Formula & Case & Theory & Remark & Result \\
\hline
amorphous Ga-Zn-O with Ga:Zn = 1:2 & O atom (bonded to 1 Ga and 2 Zn; 3.22 Å from the defect) at interstitial H (charge -1; as a hydroxyl; nearest metals Ga at 2.4 Å, Ga at 2.5 Å, Zn at 2.8 Å, Ga at 2.8 Å and Zn at 3.3 Å) & DFT-r2SCAN & not checked against measurements; a learned potential made the glass; it may ionize in a larger cell; metals trap two of the electrons, and in HSE06 such forms are almost never as stable as charge +1; includes a lasting rearrangement of the glass; without the cell's charged background, about 0.2 eV higher per unit of positive charge; with the core hole its sign may differ & O 1s binding energy shift without final-state effects, relative to the O average in the defect-free film -0.05 eV; initial-state O 1s core-level shift (CLS) from the same atom's binding energy in the pristine structure -0.31 eV \\
amorphous In-Ga-O with In:Ga = 1:5 & O atom (bonded to 3 Ga; to 1 In and 2 Ga without the defect; 2.57 Å from the defect) at interstitial H (charge -1; as a hydroxyl; nearest metals Ga at 2.3 Å, Ga at 2.5 Å, Ga at 2.6 Å, Ga at 2.7 Å and Ga at 2.7 Å) & DFT-r2SCAN & not checked against measurements; a learned potential made the glass; metals trap two of the electrons, and in HSE06 such forms are almost never as stable as charge +1; includes a lasting rearrangement of the glass; without the cell's charged background, about 0.2 eV higher per unit of positive charge; with the core hole its sign may differ & O 1s binding energy shift without final-state effects, relative to the O average in the defect-free film -0.08 eV; initial-state O 1s core-level shift (CLS) from the same atom's binding energy in the pristine structure 0.48 eV \\
amorphous multicomponent oxide with In, Ga and Zn cations in a mole ratio of 5:1:3 & O atom (bonded to 2 In and 2 Zn; 3.07 Å from the defect) at an O vacancy holding one H (charge +1; as H on metal; the missing O was bonded to 3 In and 1 Zn; nearest metals Zn at 1.9 Å, In at 2.1 Å, In at 2.2 Å, In at 2.8 Å and Zn at 3.0 Å) & DFT-r2SCAN & not checked against measurements; a learned potential made the glass; without the cell's charged background, about 0.2 eV higher per unit of positive charge; with the core hole its sign may differ & O 1s binding energy shift without final-state effects, relative to the O average in the defect-free film 0.11 eV; initial-state O 1s core-level shift (CLS) from the same atom's binding energy in the pristine structure 0.03 eV \\
amorphous In-Ga-Zn oxide (In:Ga:Zn = 1:4:1) & O atom (bonded to 2 In and 1 Ga; 3.76 Å from the defect) at an O vacancy (charge +2; the missing O was bonded to 2 Ga and 1 Zn; nearest metals Ga at 1.9 Å, Zn at 2.1 Å, Ga at 2.6 Å, Ga at 3.4 Å and Ga at 3.4 Å) & DFT-r2SCAN & not checked against measurements; a learned potential made the glass; includes a lasting rearrangement of the glass; without the cell's charged background, about 0.2 eV higher per unit of positive charge; with the core hole its sign may differ & O 1s binding energy shift without final-state effects, relative to the O average in the defect-free film 0.05 eV; initial-state O 1s core-level shift (CLS) from the same atom's binding energy in the pristine structure 0.14 eV \\
amorphous multicomponent oxide with In, Ga and Zn cations in a mole ratio of 2:1:3 & O atom (neighbours Zn at 1.88 Å (which has 4 O), Zn at 1.91 Å (4 O), Zn at 1.93 Å (4 O); 2.98 Å from the defect) at an O vacancy (charge 0; the missing O was bonded to 2 In, 1 Ga and 1 Zn; nearest metals In at 2.3 Å, In at 2.4 Å, Zn at 2.5 Å, Ga at 3.0 Å and Zn at 3.2 Å) & DFT-r2SCAN & not checked against measurements; a learned potential made the glass; with the core hole its sign may differ & O 1s binding energy shift without final-state effects, relative to the O average in the defect-free film -0.62 eV; initial-state O 1s core-level shift (CLS) from the same atom's binding energy in the pristine structure -0.49 eV \\
amorphous multicomponent oxide with In, Ga and Zn cations in a mole ratio of 5:1:6 & O atom (bonded to 1 In and 3 Zn; 3.09 Å from the defect) at an O vacancy (charge 0; the missing O was bonded to 1 In, 1 Ga and 2 Zn; nearest metals Ga at 1.4 Å, Zn at 1.6 Å, Zn at 1.7 Å, In at 2.7 Å and Zn at 3.3 Å) & DFT-r2SCAN & not checked against measurements; a learned potential made the glass; with the core hole its sign may differ & O 1s binding energy shift without final-state effects, relative to the O average in the defect-free film 0.06 eV; initial-state O 1s core-level shift (CLS) from the same atom's binding energy in the pristine structure 0.05 eV \\
amorphous InGaZnO4 & O atom (bonded to 2 In and 2 Ga; 2.78 Å from the defect) at an O vacancy (charge +2; the missing O was bonded to 2 In and 2 Ga; nearest metals In at 2.2 Å, Ga at 2.3 Å, Ga at 2.4 Å, In at 2.7 Å and Ga at 3.3 Å) & DFT-r2SCAN & not checked against measurements; a learned potential made the glass; without the cell's charged background, about 0.2 eV higher per unit of positive charge; with the core hole its sign may differ & O 1s binding energy shift without final-state effects, relative to the O average in the defect-free film 0.36 eV; initial-state O 1s core-level shift (CLS) from the same atom's binding energy in the pristine structure 0.35 eV \\
amorphous In-Zn-O with In:Zn = 1:2 & O atom (bonded to 4 Zn; to 1 In and 3 Zn without the defect; 3.96 Å from the defect) at interstitial H (charge -1; as a hydroxyl; nearest metals Zn at 2.4 Å, Zn at 2.4 Å, Zn at 2.4 Å, Zn at 2.4 Å and In at 2.5 Å) & DFT-r2SCAN & not checked against measurements; a learned potential made the glass; it may ionize in a larger cell; metals trap two of the electrons, and in HSE06 such forms are almost never as stable as charge +1; without the cell's charged background, about 0.2 eV higher per unit of positive charge; with the core hole its sign may differ & O 1s binding energy shift without final-state effects, relative to the O average in the defect-free film -0.27 eV; initial-state O 1s core-level shift (CLS) from the same atom's binding energy in the pristine structure -0.10 eV \\
amorphous Ga-Zn-O with Ga:Zn = 5:1 & O atom (neighbours Ga at 1.80 Å (which has 3 O), Ga at 1.93 Å (4 O), Ga at 1.99 Å (5 O); 2.01 Å from the defect) at an O vacancy holding one H (charge +1; as H on metal; the missing O was bonded to 3 Ga and 1 Zn; nearest metals Ga at 1.7 Å, Ga at 2.1 Å, Ga at 2.3 Å, Zn at 2.8 Å and Ga at 3.5 Å) & DFT-r2SCAN & not checked against measurements; a learned potential made the glass; without the cell's charged background, about 0.2 eV higher per unit of positive charge; with the core hole its sign may differ & O 1s binding energy shift without final-state effects, relative to the O average in the defect-free film 0.77 eV; initial-state O 1s core-level shift (CLS) from the same atom's binding energy in the pristine structure 1.03 eV \\
amorphous multicomponent oxide with In, Ga and Zn cations in a mole ratio of 3:2:1 & O atom (bonded to 3 In and 1 Ga; 3.90 Å from the defect) at an O vacancy holding one H (charge +1; as H on metal; the missing O was bonded to 1 In, 1 Ga and 1 Zn; nearest metals Ga at 1.8 Å, In at 2.1 Å, Zn at 2.3 Å, Ga at 3.1 Å and In at 3.7 Å) & DFT-r2SCAN & not checked against measurements; a learned potential made the glass; without the cell's charged background, about 0.2 eV higher per unit of positive charge; with the core hole its sign may differ & O 1s binding energy shift without final-state effects, relative to the O average in the defect-free film 0.27 eV; initial-state O 1s core-level shift (CLS) from the same atom's binding energy in the pristine structure 0.03 eV \\
amorphous multicomponent oxide with In, Ga and Zn cations in a mole ratio of 3:1:2 & O atom (bonded to 1 In, 1 Ga and 1 Zn; 3.33 Å from the defect) at interstitial H (charge -1; as H on metal; nearest metals Ga at 1.7 Å, In at 1.9 Å, In at 2.3 Å, Zn at 3.2 Å and Ga at 3.5 Å) & DFT-r2SCAN & not checked against measurements; a learned potential made the glass; usually not the lowest form at this charge; without the cell's charged background, about 0.2 eV higher per unit of positive charge; with the core hole its sign may differ & O 1s binding energy shift without final-state effects, relative to the O average in the defect-free film -0.08 eV; initial-state O 1s core-level shift (CLS) from the same atom's binding energy in the pristine structure -0.29 eV \\
amorphous In-Zn-O with In:Zn = 1:5 & O atom (bonded to 2 In and 2 Zn; 3.32 Å from the defect) at an O vacancy (charge +2; the missing O was bonded to 1 In and 2 Zn; nearest metals In at 2.1 Å, Zn at 2.3 Å, Zn at 2.4 Å, Zn at 3.1 Å and Zn at 3.1 Å) & DFT-r2SCAN & not checked against measurements; a learned potential made the glass; without the cell's charged background, about 0.2 eV higher per unit of positive charge; with the core hole its sign may differ & O 1s binding energy shift without final-state effects, relative to the O average in the defect-free film -0.32 eV; initial-state O 1s core-level shift (CLS) from the same atom's binding energy in the pristine structure -0.12 eV \\
amorphous In-Zn-O with In:Zn = 5:1 & O atom (bonded to 4 In; 3.42 Å from the defect) at an O vacancy holding one H (charge +1; as H on metal; the missing O was bonded to 3 In; nearest metals In at 2.0 Å, In at 2.3 Å, In at 2.3 Å, Zn at 3.0 Å and In at 3.4 Å) & DFT-r2SCAN & not checked against measurements; a learned potential made the glass; without the cell's charged background, about 0.2 eV higher per unit of positive charge; with the core hole its sign may differ & O 1s binding energy shift without final-state effects, relative to the O average in the defect-free film 0.16 eV; initial-state O 1s core-level shift (CLS) from the same atom's binding energy in the pristine structure 0.02 eV \\
amorphous multicomponent oxide with In, Ga and Zn cations in a mole ratio of 10:1:1 & O atom (bonded to 3 In; to 4 In without the defect; 1.89 Å from the defect) at interstitial H (charge +1; as a hydroxyl; nearest metals In at 2.8 Å, In at 2.9 Å, In at 2.9 Å, In at 3.0 Å and In at 3.0 Å) & DFT-r2SCAN & not checked against measurements; a learned potential made the glass; includes a lasting rearrangement of the glass; without the cell's charged background, about 0.2 eV higher per unit of positive charge; with the core hole its sign may differ & O 1s binding energy shift without final-state effects, relative to the O average in the defect-free film -0.18 eV; initial-state O 1s core-level shift (CLS) from the same atom's binding energy in the pristine structure -0.48 eV \\
amorphous In-Ga-O with In:Ga = 1:1 & O vacancy holding one H (charge +1) & DFT-r2SCAN & not checked against measurements; a learned potential made the glass; without the cell's charged background, about 0.2 eV higher per unit of positive charge; with the core hole its sign may differ; some sites aren't minima in HSE06; some sites include a lasting rearrangement of the glass & ΔBE(O 1s) (initial state, with defect minus without for the same atoms, mean over O at r ≤ 4 Å from the defect, 24-site average) 0.11 eV; initial-state ΔE_B(O 1s) (mean for the defect's O neighbors within 4 Å, referenced to the same atoms in the defect-free cell, lowest of 24 sites) -0.06 eV; initial-state O 1s binding energy shift (averaged over O atoms within 4 Å of the defect, relative to the same atoms in the defect-free structure, maximum of 24 sites) 0.28 eV \\
amorphous multicomponent oxide with In, Ga and Zn cations in a mole ratio of 1:3:2 & O atom (bonded to 1 Ga and 2 Zn; 1.85 Å from the defect) at interstitial H (charge +1; as a hydroxyl; nearest metals Zn at 2.2 Å, Zn at 2.4 Å, In at 2.6 Å, Zn at 2.6 Å and Ga at 2.9 Å) & DFT-r2SCAN & not checked against measurements; a learned potential made the glass; without the cell's charged background, about 0.2 eV higher per unit of positive charge; with the core hole its sign may differ & O 1s binding energy shift without final-state effects, relative to the O average in the defect-free film 0.35 eV; initial-state O 1s core-level shift (CLS) from the same atom's binding energy in the pristine structure 0.58 eV \\